{"compound": "BiRuO5", "space_group": "P1", "system": "element: Ru", "method": "PBEsol+U+V", "average linear-response Hubbard U [eV]": 6.15, "average metal–ligand intersite Hubbard V from linear response [eV]": 1.57, "d character of the VBM (PBEsol+U+V) [%]": 21}
{"compound": "orthorhombic CrVO4", "space_group": "Cmcm", "system": "element: Cr", "method": "PBEsol+U+V", "average linear-response Hubbard U [eV]": 6.86, "average metal–ligand intersite Hubbard V from linear response [eV]": 1.33, "d character of the VBM (PBEsol+U+V) [%]": 12}
{"compound": "manganese aluminate spinel", "space_group": "Fd-3m", "system": "element: Mn", "method": "PBEsol+U+V", "average linear-response Hubbard U [eV]": 6.84, "average metal–ligand intersite Hubbard V from linear response [eV]": 1.10, "d character of the VBM (PBEsol+U+V) [%]": 23}
{"compound": "MnSiAs2O6", "space_group": "P-1", "system": "element: Mn", "method": "PBEsol+U+V", "average linear-response Hubbard U [eV]": 6.92, "average metal–ligand intersite Hubbard V from linear response [eV]": 1.20, "d character of the VBM (PBEsol+U+V) [%]": 6}
{"compound": "TiV(PO4)3", "space_group": "R-3", "system": "element: V", "method": "PBEsol+U+V", "average linear-response Hubbard U [eV]": 7.97, "average metal–ligand intersite Hubbard V from linear response [eV]": 1.73, "d character of the VBM (PBEsol+U+V) [%]": 1}
{"compound": "CsFeGe2O6", "space_group": "I41/a", "system": "element: Fe", "method": "PBEsol+U+V", "average linear-response Hubbard U [eV]": 6.44, "average metal–ligand intersite Hubbard V from linear response [eV]": 1.64, "d character of the VBM (PBEsol+U+V) [%]": 8}